zero-bias junction of FE Hf0.5Zr0.5O2(001) (Pca2_1) with Ti-terminated TiN(111) on both sides, 8 cation planes thick, ordered alloy, rock-salt TiN strained to fit the film, abrupt single-domain model, polarization counted from cubic fluorite, polarized from bottom to top, with one O vacancy in the outermost layer at the top interface, one per 79 Å², neutral cell, planes counted from the interface that the polarization points away from by r2SCAN+rVV10 (remark: not checked against measurements; the film became distorted at an interface) -> layer-projected DOS at the Fermi energy, cation layer 3 0.0017 per eV per cation, layer-projected DOS at the Fermi energy, cation layer 4 0.00029 per eV per cation, layer-projected DOS at the Fermi energy, cation layer 6 0.020 per eV per cation